Ag$_{5}$InSn (131) (C2/c, monoclinic) by DFT (r2SCAN) => surface energy 0.8 J/m2
TlBa$_{2}$NbO$_{6}$ (301) (I4/m, tetragonal) by DFT (r2SCAN) => surface energy 1.0 J/m2